Calculated properties

We ran rev-vdW-DF2 on subsurface boron occupying an interstitial position in Mo(100) (1.3 B atoms/nm², most stable site 2.15 to 4.3 Å deep) and found that its Δr$_{max}$ (host atoms) is 0.56 Å and its host strain energy E$_{strain}$ is 1.79 eV.